When the (110) surface of thortveitite-type In2Ge2O7 in C2/m (5.2 Å film) is calculated with PBE0@PBE, the calculated band gap is 4.1 eV. Measurements on bulk In2Ge2O7 (C2/m) find a band gap of 4.43 eV.

When W3MoSe3S3Te2 in Pm is calculated with PW91, the calculated band gap is 0.5 eV.

When monoclinic GeCSi₂O₈ in C2, monoclinic is calculated with HSE06@PBE, the calculated band gap is 6.5 eV.

We ran DFT-PBE on hexagonal NaBaP in P6̄2m, hexagonal and found that its calculated band gap is 0.8 eV.

When a (100)-oriented surface of rutile tin dioxide in P4₂/mnm, tetragonal (t_film = 7.2 Å) is calculated with PBE+D3, the calculated band gap is 1.3 eV. Experiment gives SnO2 (P42/mnm) a band gap of 3.6 eV (n-type).

We ran DFT-PBE on layered α-lithium aluminate and found that its calculated band gap is 6.5 eV.

When SiGeO4 in C2221 is calculated with DFT-HSE06, the calculated band gap is 6.1 eV.

When a (112̄0)-oriented surface of trigonal CaBe₂As₂ in P3̄m1, trigonal (t_film = 3.9 Å) is calculated with DFT-PBEsol, the calculated band gap is 1.9 eV.

We ran DFT-PBEsol on a (0001)-oriented surface of hexagonal CrSn₂ in P6₄22, hexagonal (t_film = 9.9 Å) and found that its calculated band gap is 0.0 eV.

When monoclinic Ga₂AlBN₂P₂ in Pm, monoclinic is calculated with DFT-HSE06 (remark: doubtful), the calculated band gap is 0.8 eV.

When a (001)-oriented surface of monoclinic W₂MoSi₄Ge₂ in C2, monoclinic (t_film = 6.7 Å) is calculated with DFT-PBE, the calculated band gap is 0.0 eV.

We ran rev-vdW-DF2 on CdHfCl6 in R-3m and found that its calculated band gap is 3.7 eV.

When tetragonal Ca₂ZrTiO₆ in I4/m, tetragonal is calculated with r²SCANh, the calculated band gap is 4.3 eV.

We ran r²SCAN+rVV10 on α-aluminum and found that its calculated band gap is 0.0 eV. In experiments on it, the band gap is 0 eV (a metal, no gap).

We ran HSE06@PBE on a film, in (110) orientation, of mercury telluride (~7 Å thick) and found that its calculated band gap is 1.3 eV.

We ran vdW-DF-cx on a (100)-oriented surface of orthorhombic SnGeO₄ in Cmmm, orthorhombic (t_film = 9.8 Å) and found that its calculated band gap is 0.5 eV.

We ran DFT-PBEsol on a (110)-oriented surface of tetragonal V₂MnCo in P4/mmm, tetragonal (t_film = 8.1 Å) and found that its calculated band gap is 0.0 eV.

When tetragonal AlB₂N₃ in I4̄m2, tetragonal is calculated with DFT-PBE, the calculated band gap is 3.3 eV.

We ran DFT-PBE on orthorhombic HfTaRe in Imma, orthorhombic and found that its calculated band gap is 0.0 eV.

When a (111)-oriented surface of cubic diamond (carbon) (hydrogen-terminated film, 10.3 Å thick) is calculated with PBE0@PBE, the calculated band gap is 4.1 eV. In the lab, bulk C (diamond, Fd-3m) shows a band gap of 5.47 eV (300 K).

When a nanosheet of BiSb₃Se₆ is calculated with DFT-PBEsol, the calculated band gap is 0.5 eV.

When ThSb2 in P4/nmm is calculated with DFT-r2SCAN, the calculated band gap is 0.0 eV.

When trigonal WVN₂ in P3̄m1, trigonal is calculated with DFT-PBE, the calculated band gap is 0.0 eV.

When the (101) surface of CoSn2 in I4/mcm (6.1 Å film) is calculated with DFT-PBEsol, the calculated band gap is 0.0 eV.